Calculated properties

Formula; Symmetry; Functional; E_f [eV atom⁻¹]
orthorhombic cadmium hafnate; No. 63; BEEF-vdW; -2.49
tetragonal Ca1 Pt1 Ru1 Si2; No. 119; MS1; -0.82